{"compound": "monoclinic hafnium oxide", "system": "complex formed by substitutional N on the O site and substitutional Sn on the Hf site, charge +2, spin 1/2, on the O site with 3 Hf at a mean 2.08 Å, about C1 symmetry, nucleus: O with 3 Hf at 2.05 to 2.15 Å, 2.6 Å from the atom with the most spin", "method": "PBEsol on HSE06 geometries", "isotropic ¹⁷O hyperfine coupling a [MHz]": -4.75, "axial ¹⁷O hyperfine coupling b (A∥ = a + 2b) [MHz]": -6.94, "net spin on the atom (in its Voronoi cell) [electrons]": 0.046}
{"compound": "monoclinic ZrO2", "space_group": "P21/c", "system": "Cl on O's site next to F on O's site, charge +1, spin 1/2, on the O site with 3 Zr at a mean 2.09 Å and the O site with 3 Zr at a mean 2.09 Å, about C1 symmetry, nucleus: O with 4 Zr at 2.11 to 2.29 Å, 2.11 Å from the atom with the most spin", "method": "PBEsol on HSE06 geometries", "isotropic ¹⁷O hyperfine coupling a [MHz]": 2.42, "axial ¹⁷O hyperfine coupling b (A∥ = a + 2b) [MHz]": -6.84, "quadrupole coupling eQVzz/h of ¹⁷O [MHz]": -0.46, "net spin on the atom (in its Voronoi cell) [electrons]": 0.072}
{"compound": "hafnium silicate", "space_group": "I41/amd, #141", "system": "complex formed by substitutional P on the Si site and substitutional Y on the Hf site, charge -1, spin 1/2, about C1 symmetry, nucleus: O with 1 P at 1.68 Å and 2 Hf at 2.11 to 2.18 Å, 1.68 Å from the atom with the most spin", "method": "HSE06", "remark": "this charge is never the stable one", "isotropic ¹⁷O hyperfine coupling a [MHz]": -138, "axial ¹⁷O hyperfine coupling b (A∥ = a + 2b) [MHz]": -26.2, "quadrupole coupling eQVzz/h of ¹⁷O [MHz]": -4.23, "field-gradient asymmetry η": 0.69, "net spin on the atom (in its Voronoi cell) [electrons]": 0.165, "net s spin on the atom (in its PAW sphere) [electrons]": 0.015}
{"compound": "beta-Ga2O3", "space_group": "C2/m", "system": "Fe on Ga's site next to Ge on Ga's site, charge +1, spin 5/2, on the Ga site with 4 O at a mean 1.84 Å and the Ga site with 6 O at a mean 2.00 Å, about C1 symmetry, nucleus: O with 2 Ga at 1.84 to 1.93 Å and 1 Fe at 1.95 Å, 1.95 Å from the atom with the most spin", "method": "PBEsol on HSE06 geometries", "isotropic ¹⁷O hyperfine coupling a [MHz]": -13.0, "axial ¹⁷O hyperfine coupling b (A∥ = a + 2b) [MHz]": -1.97, "quadrupole coupling eQVzz/h of ¹⁷O [MHz]": 4.24, "net spin on the atom (in its Voronoi cell) [electrons]": 0.177}
{"compound": "ordered Hf0.5Zr0.5O2", "space_group": "Pc, #7", "system": "complex formed by substitutional Al on the Zr site and substitutional La on the Zr site, polar orthorhombic phase, Hf and Zr in alternate (001) planes, charge -1, spin 1/2, about C1 symmetry, nucleus: O with 1 Al at 1.87 Å, 1 O at 2.09 Å, 1 Hf at 2.12 Å and 1 La at 2.46 Å, 2.09 Å from the atom with the most spin", "method": "DD-PBE0 on HSE06 geometries", "remark": "this charge is never the stable one", "isotropic ¹⁷O hyperfine coupling a [MHz]": -68.9, "axial ¹⁷O hyperfine coupling b (A∥ = a + 2b) [MHz]": -71.8, "quadrupole coupling eQVzz/h of ¹⁷O [MHz]": -6.73, "net spin on the atom (in its Voronoi cell) [electrons]": 0.440}
{"compound": "sapphire (alumina)", "system": "substitutional Ag on the Al site, charge +1, spin 1/2, about C1 symmetry, nucleus: O with 4 Al at 1.84 to 2.01 Å, 4.22 Å from the atom with the most spin", "method": "r2SCAN on HSE06 geometries", "remark": "in a test radical the isotropic part was over 25% off the all-electron value", "isotropic ¹⁷O hyperfine coupling a [MHz]": -7.29, "axial ¹⁷O hyperfine coupling b (A∥ = a + 2b) [MHz]": -3.73}
{"compound": "antiferrodistortive strontium titanate", "system": "substitutional vanadium on the Ti site, charge -1, spin 1, about C1 symmetry, nucleus: O with 1 Ti at 1.92 Å, 1 V at 1.97 Å and 3 Sr at 2.66 to 2.84 Å, 1.97 Å from the atom with the most spin", "method": "HSE06", "remark": "some of the distortion may be the host's own", "isotropic ¹⁷O hyperfine coupling a [MHz]": 3.55, "axial ¹⁷O hyperfine coupling b (A∥ = a + 2b) [MHz]": -1.46, "quadrupole coupling eQVzz/h of ¹⁷O [MHz]": -1.34, "field-gradient asymmetry η": 0.65, "net spin on the atom (in its Voronoi cell) [electrons]": 0.009, "net s spin on the atom (in its PAW sphere) [electrons]": -0.001}
{"compound": "rutile germanium dioxide", "space_group": "P42/mnm, #136", "system": "substitutional As on the Ge site, charge 0, spin 1/2, about D2h symmetry, nucleus: O with 2 Ge at 1.87 to 1.91 Å and 1 As at 1.93 Å, 1.93 Å from the atom with the most spin, mean of 4 alike", "method": "HSE06", "remark": "this charge is never the stable one", "isotropic ¹⁷O hyperfine coupling a [MHz]": -109, "axial ¹⁷O hyperfine coupling b (A∥ = a + 2b) [MHz]": -15.8, "quadrupole coupling eQVzz/h of ¹⁷O [MHz]": 8.26, "field-gradient asymmetry η": 0.08, "net spin on the atom (in its Voronoi cell) [electrons]": 0.097, "net s spin on the atom (in its PAW sphere) [electrons]": 0.012}